Calculated properties

| Formula | Space group | Method | Bulk modulus [GPa] |
|---|---|---|---|
| Mn2Ni3Pd3 | Pmmm, no. 47 | SevenNet-l3i5 (machine-learned potential) | 146 |